r²SCAN gives a suspended 0.6 nm diameter [2-1-10]-oriented nanowire of Al3Ir [P63/mmc, hexagonal] (modeled as a periodic Al6Ir2 cell of 8 atoms) (remark: not checked against measurements) an energy per atom relative to the bulk crystal at 0 K of 1.283 eV per atom and an excess energy per unit nominal surface area at 0 K of 2.03 J m⁻².